DFT results

r2SCAN gives Y5Ir2Si (I4/mcm) a shear modulus μ of 24 GPa and an elastic modulus (E) of 65 GPa. r²SCAN+rVV10 predicts that HfSnSe3 (hafnium tin selenide) (Pnma) has a shear modulus μ of 18 GPa and an elastic modulus (E) of 44 GPa. r2SCAN gives GeO6SiSn (P312) a shear modulus μ of 144 GPa and an elastic modulus (E) of 362 GPa. r2SCAN predicts that intermetallic Y2Co3Al9 (C2/c) has a shear modulus μ of 85 GPa and an elastic modulus (E) of 206 GPa. r²SCAN+U+rVV10 gives KCoO2 (potassium cobalt oxide) (P21/c) a shear modulus μ of 10 GPa and an elastic modulus (E) of 29 GPa. r2SCAN predicts that Bi6MoO12 (bismuth molybdenum oxide) (R-3) has a shear modulus μ of 28 GPa and an elastic modulus (E) of 73 GPa. r²SCAN+rVV10 predicts that La3N4ORu (I4/mcm) has a shear modulus μ of 70 GPa and an elastic modulus (E) of 182 GPa. r2SCAN predicts that SrPd2Ge (strontium palladium germanide) (R-3m) has a shear modulus μ of 26 GPa and an elastic modulus (E) of 69 GPa. r²SCAN+U gives GeO2 (I4/m) a shear modulus μ of 61.6 GPa and an elastic modulus (E) of 162 GPa. As measured, GeO2 (amorphous) has a Young's modulus of 43.1 GPa. As measured, GeO2 (tetragonal, P42/mnm) has a shear modulus of 150 GPa. r²SCAN+U gives Ge7Mn6O30Ti5 (P-1) a shear modulus μ of 61 GPa and an elastic modulus (E) of 160 GPa. r2SCAN gives Br3H3Si8 (P63) a shear modulus μ of 22 GPa and an elastic modulus (E) of 51 GPa. r2SCAN gives B6Nb4P2Sc (P-6m2) a shear modulus μ of 195 GPa and an elastic modulus (E) of 458 GPa. r²SCAN+rVV10 gives RbKPdP2 (rubidium potassium palladium phosphide) (Cmcm) a shear modulus μ of 13 GPa and an elastic modulus (E) of 34 GPa. r²SCAN+rVV10 gives KAl3SnP4 (R3m) a shear modulus μ of 38 GPa and an elastic modulus (E) of 95 GPa. PBEsol gives Nb4O8Sr3Te (P21/m) a shear modulus μ of 56 GPa and an elastic modulus (E) of 145 GPa. r2SCAN predicts that intermetallic MgTiRuSn (F-43m) has a shear modulus μ of 41.7 GPa and an elastic modulus (E) of 114 GPa. r2SCAN predicts that YMg2 (I4/mmm) has a shear modulus μ of 24 GPa and an elastic modulus (E) of 61 GPa. r2SCAN predicts that Pb2Re2O9 (lead rhenium oxide) (P-1) has a shear modulus μ of 8 GPa and an elastic modulus (E) of 20 GPa. r2SCAN gives Nb2N3 (niobium nitride) (Pnma) a shear modulus μ of 150 GPa and an elastic modulus (E) of 390 GPa. r2SCAN predicts that BC14NSi16 (P-42m) has a shear modulus μ of 197 GPa and an elastic modulus (E) of 455 GPa. r2SCAN predicts that Ga3PTe3 (Cc) has a shear modulus μ of 27 GPa and an elastic modulus (E) of 66 GPa. PBEsol gives W4B3 (tungsten boride) (Imm2) a shear modulus μ of 217 GPa and an elastic modulus (E) of 538 GPa. r2SCAN gives RhIrO4 (rhodium iridium oxide) (P-421m) a shear modulus μ of 108 GPa and an elastic modulus (E) of 286 GPa. r2SCAN predicts that C5S7Sc12 (P-31m) has a shear modulus μ of 93 GPa and an elastic modulus (E) of 224 GPa. r2SCAN predicts that GaCrSe2 (R-3m) has a shear modulus μ of 34 GPa and an elastic modulus (E) of 83 GPa. r2SCAN gives AgGe2O12Sc2Sr2V (Ibca) a shear modulus μ of 58 GPa and an elastic modulus (E) of 148 GPa. r2SCAN gives Ba3Y4O9 (barium yttrium oxide) (P6322) a shear modulus μ of 46 GPa and an elastic modulus (E) of 121 GPa. r2SCAN gives intermetallic Mg3Rh4Al (Im-3m) a shear modulus μ of 83 GPa and an elastic modulus (E) of 210 GPa. r2SCAN gives Ta3W (Pm-3n) a shear modulus μ of 32 GPa and an elastic modulus (E) of 93 GPa. r2SCAN predicts that intermetallic FeZn3 (R-3m) has a shear modulus μ of 57 GPa and an elastic modulus (E) of 148 GPa. r2SCAN predicts that B4GeNTi4 (R3m) has a shear modulus μ of 172 GPa and an elastic modulus (E) of 410 GPa. r²SCAN+rVV10 predicts that Y3Te5 (Pmmm) has a shear modulus μ of 29 GPa and an elastic modulus (E) of 73 GPa.